DFT results

| Formula | Symmetry | Case | Theory | Remark | Result | measured |
|---|---|---|---|---|---|---|
| chalcopyrite CdSnP2 | I-42d | N substituting for P, 1 in 16 | HSE06 hybrid DFT | - | calculated largest eigenvalue gap in the neighborhood of the Fermi level 0.898 eV; calculated E_LUMO − E_HOMO 0.898 eV | undoped CdSnP2 (chalcopyrite, I-42d): band gap = 1.17 eV |
| Al7 As1 Ga1 P7 | Cm | neutral H interstitial defect, 32-atom host supercell | r2SCAN meta-GGA | - | calculated largest eigenvalue gap in the neighborhood of the Fermi level 1.119 eV; calculated E_LUMO − E_HOMO 0.000 eV | - |
| Cd₂Mn₃O₈ (cadmium manganese oxide) | C2/m | S replacing O (site 1 of 3), 1 out of 16 | DD-r2SCANH | not the ground state | calculated largest eigenvalue gap in the neighborhood of the Fermi level 2.587 eV; calculated E_LUMO − E_HOMO 2.587 eV; total magnetization of the cell 18 μ_B; maximum site-projected spin moment 3.057 μ_B | - |
| KGaCr₂O₈ (potassium gallium chromium oxide) | C2/m | neutral vacant O site (site 1 of 3), 36-atom host supercell | GW (G₀W₀@r2SCAN) | doubtful | calculated largest eigenvalue gap in the neighborhood of the Fermi level 2.293 eV | - |